DFT (r2SCAN) run on cubic Nb6InSn (Pm-3, no. 200) finished: shear modulus = 16.8 GPa, Young's modulus = 48.9 GPa, Poisson ratio = 0.45, density = 8.79 g/cm³, hydrostatic bulk modulus = 166 GPa, universal anisotropy index = 4.3
DFT (r2SCAN) run on La2MgNi2 (Immm) finished: field gradient Vzz (La) = 6.17 ×10²¹ V/m², field gradient's asymmetry (La) = 0.75, quadrupole coupling size (La) = 30.7 MHz, highest NQR line (La) = 6.19 MHz, field gradient Vzz (Mg) = 2.06 ×10²¹ V/m², field gradient's asymmetry (Mg) = 0.15
hybrid DFT (HSE06) run on schafarzikite-type zinc antimonite finished: calculated least direct gap = 3.66 eV, calculated band gap with spin-orbit coupling = 3.62 eV, calculated least direct gap with spin-orbit coupling = 3.65 eV
DFT (r2SCAN) run on trigonal BaGeRuO6 (P312, no. 149) finished: gap slope with pressure = -3.4 meV/GPa, calculated gap slope with log volume = 0.31 eV, calculated least direct gap slope with log volume = 0.31 eV, log moment slope with log volume = 0.13, hydrostatic bulk modulus = 91.6 GPa